First-principles data

r²SCAN+SOC run on rhombohedral InBP₂ (112̄0) surface (R3m, No. 160), 7.3 Å thick layer finished: calculated E_g = 0.74 eV
DFT-PBEsol run on rhombohedral MgZnTi₂O₆ (R3, No. 146) (remark: doubtful: it includes the strain energy of another functional's geometry) finished: ΔE_mix vs. R3̄ ZnTiO₃ and R3̄ MgTiO₃ = -2.524 meV/atom